Compound	Space group	Case	Theory	Remark	Result	lab value
Ga3SeS2	Cm, No. 8	-	PET-OMAD-S+D3(BJ) (machine-learned potential)	-	bulk modulus B0 41 GPa	-
cesium sodium bismuth chloride	Fm-3m, No. 225	neutral chlorine-site vacancy (V_Cl), 30-atom cell, from the pure elements	HSE06	doubtful: it includes the strain energy of another functional's geometry	defect formation enthalpy ΔHf 2.88 eV	-
(100)-oriented Al5As3Sb2 surface	Imm2, No. 44	8.3 Å film	PBEsol	-	calculated bandgap energy 0.93 eV	-
(110)-oriented Pt3Ag2 surface	I4/mmm, No. 139	5.9 Å film	HSE06	-	calculated bandgap energy 0.00 eV	-
CuTa2O6	P-1	-	SCAN0	doubtful: the cells may differ in a second way, such as a distortion that only some of them made, so their differences needn't come from the stated change	calculated bandgap energy 5.23 eV	CuTa2O6 (phase not stated): band gap = 2.4 eV (approximate)
InGa4As4Sb	Imm2	(010) surface, 8.3 Å film	mTASK	-	ionization energy 4.73 eV	-
magnesium peroxide	Pa-3, No. 205	sodium replacing magnesium (Na_Mg), 1 in 16	PBEsol	-	net spin magnetisation per cell 1 Bohr magnetons; largest local spin magnetic moment μ_spin 0.053 Bohr magnetons	-
(110)-oriented Co4AgAl5 surface	P4/mmm, No. 123	4.0 Å film	SG4	-	E_vac − EF 4.68 eV	-
Mn2Fe3Pd3Ni2	P4mm	(110) surface, 7.6 Å film	HSE06	not the ground state; doubtful	E_vac − EF 4.26 eV	-
Ni3InSnSe2	R-3m	-	PBEsol+DMFT	-	largest long-lived d-shell local moment in the paramagnetic state 0.064 Bohr magnetons; max. instantaneous d moment 0.981 Bohr magnetons	-
IrPtSi	F-43m, No. 216	neutral platinum-site vacancy (V_Pt), 48-atom cell	SCAN+rVV10	-	density of states within about 0.4 eV of the Fermi energy 0.318 states/eV per atom	-
Mn2ZrCSi	Cmcm	N substituting for C, 1 in 6	PBEsol	-	density of states within about 0.4 eV of the Fermi energy 0.695 states/eV per atom; spin polarization P close to the Fermi level -5.90 %; net spin magnetisation per cell 11.03 Bohr magnetons; largest local spin magnetic moment μ_spin 0.862 Bohr magnetons	-